First-principles data

Formula	System	Functional	Remark	Result
the aqueous equilibrium [TaO(OH)3(H2O)2] + CH2O2 ⇌ [Ta(CHO2)(OH)4(H2O)] + H2O	ligand, in any protonation state: formate	r2SCAN-D4/SMD//B3LYP-D4 with no outer waters	not checked against measurements, and ωB97M-V/SMD's mean absolute error on binding constants is 8.1 log units	base-10 logarithm of the equilibrium constant at 25 °C 5.9
formation of [MoO$_2$(C$_6$H$_5$O$_2$)(OH)(H$_2$O)] and H$_2$O from [MoO$_2$(OH)$_2$(H$_2$O)] and C$_6$H$_6$O$_2$ in aqueous solution	ligand, in any protonation state: catecholate	DLPNO-CCSD(T)/CBS//B3LYP-D4 plus ωB97M-V/SMD solvation with no outer waters	not checked against measurements, and ωB97M-V/SMD's mean absolute error on binding constants is 8.1 log units	base-10 logarithm of the equilibrium constant at 25 °C 2.1
the aqueous equilibrium [MoO3(H3SiO4)]⁻ + H4SiO4 ⇌ [MoO2(H3SiO4)2(OH)]⁻	ligand, in any protonation state: silicate	r2SCAN-D4/SMD//B3LYP-D4 with no outer waters	not checked against measurements, and ωB97M-V/SMD's mean absolute error on binding constants is 8.1 log units	base-10 logarithm of the equilibrium constant at 25 °C -5.4
ligand exchange [Zr(C$_2$H$_3$O$_2$)(OH)$_3$(H$_2$O)$_2$] + C$_2$H$_4$O$_2$ → [Zr(C$_2$H$_3$O$_2$)$_2$(OH)$_2$(H$_2$O)] + 2 H$_2$O in water	ligand, in any protonation state: acetate	ωB97M-V/SMD//B3LYP-D4 with no outer waters	not checked against measurements, and ωB97M-V/SMD's mean absolute error on binding constants is 8.1 log units	base-10 logarithm of the equilibrium constant at 25 °C 4.4; ΔG°_rxn(25 °C) -25.3 kJ mol⁻¹
aqueous equilibrium [SiO2F2]²⁻ + HF + H2O ⇌ [SiF3(OH)3]²⁻	-	ωB97M-V/SMD//B3LYP-D4 with 12 explicit outer waters plus a DLPNO-CCSD(T) correction found without them	not checked against measurements, and ωB97M-V/SMD's mean absolute error on binding constants is 1.8 log units	base-10 logarithm of the equilibrium constant at 25 °C 3.0
addition of H⁺ and CH$_3$O$_3$S⁻ to [Hf(OH)$_4$(H$_2$O)$_2$](aq) with loss of H$_2$O to produce [Hf(CH$_3$O$_3$S)(OH)$_3$(H$_2$O)$_2$](aq)	ligand, in any protonation state: methanesulfonate	PBE0-D3(BJ)/SMD//B3LYP-D4 with no outer waters and a literature proton hydration energy	not checked against measurements, and ωB97M-V/SMD's mean absolute error on binding constants is 8.1 log units	base-10 logarithm of the equilibrium constant at 25 °C 8.2
reaction of [VO$_2$(OH)$_2$]⁻ with H$_3$PO$_4$ in water to give [VO$_2$(H$_2$PO$_4$)(OH)]⁻ and H$_2$O	ligand, in any protonation state: phosphate	PBE0-D3(BJ)/SMD//B3LYP-D4 with no outer waters	not checked against measurements, and ωB97M-V/SMD's mean absolute error on binding constants is 8.1 log units	base-10 logarithm of the equilibrium constant at 25 °C 4.7
aqueous equilibrium [Ti(OH)4(H2O)2] + H3P2O7⁻ + H⁺ ⇌ [TiO(H2P2O7)(H2O)3] + 2 H2O	ligand, in any protonation state: pyrophosphate	ωB97M-V/SMD//B3LYP-D4 with no outer waters and a literature proton hydration energy	not checked against measurements, and ωB97M-V/SMD's mean absolute error on binding constants is 8.1 log units	base-10 logarithm of the equilibrium constant at 25 °C 15.6; ΔG°_rxn(25 °C) -88.8 kJ mol⁻¹